Computed values

Formula	System	Method	Remark	Result
m-hafnium dioxide	W_Hf–Hᵢ, charge -1, spin 1, about C1 symmetry, nucleus: Hf with 7 O at 2.03 to 2.27 Å, 3.3 Å from the atom with the most spin	DD-PBE0 on HSE06 geometries	hardly checked against measurements for such a metal; the isotropic part lacks core polarization	¹⁷⁷Hf Fermi contact hyperfine interaction 12.5 MHz; ¹⁷⁷Hf anisotropic hyperfine parameter b (A∥ = a + 2b) 0.36 MHz
rhombohedral lanthanum aluminum oxide	Sn_Al center, charge -1, atom: Sn with 6 O at 2.11 to 2.20 Å, part of the defect	HSE06 ΔSCF on r²SCAN geometries	such values missed their lab check, which had only other elements	ΔEB(Sn 3d) relative to Sn_Al (q = +1) -1.78 eV
SnO₂(110) (rutile, fluorinated, F coverage 9.3 nm⁻²)	reaction Sn* + 4 F* + C2H6(g) → Sn vacancy + SnF3(C2H5)(g) + HF(g) at a top Sn atom (originally bonded to 5 O and 1 F), 1.29 nm² cell	ωB97M-V//r²SCAN+rVV10	r2SCAN+rVV10 missed its lab check on which materials etch; sensitive to the slab's thickness	net reaction energy per atom removed 6.20 eV
Ga vacancy decorated with 2 H atoms near the Al₂O₃/GaN(0001) interface	0.8 Å into the GaN from interface 1, the Ga face, (0001), of GaN against Al2O3	r2SCAN	one site in one model; a broken-symmetry spin state; not checked against measurements	EB (positive = exothermic binding) from 2 atomic H, same charge 0 on both sides of the reaction 9.52 eV